When the (100) facet of In<sub>5</sub>Ba<sub>2</sub>P<sub>5</sub> (Pnma, orthorhombic) (outermost layer Ba, subsurface Ba and P, from the bulk band edges) is calculated with hybrid DFT (HSE06), the conduction band minimum below the vacuum level is 1.4 eV. We ran DFT (r2SCAN) on C on Al's site next to Y on Al's site in alpha-Al2O3 (R-3c) (remark: C_Al–Y_Al(-3) can rearrange into a lower defect; C_Al–Y_Al(-3) is lower with its parts further apart; C_Al–Y_Al(-3) has rearranged away from the named sites) and found that its E(-/3-) - E<sub>VBM</sub> is 5.32 eV.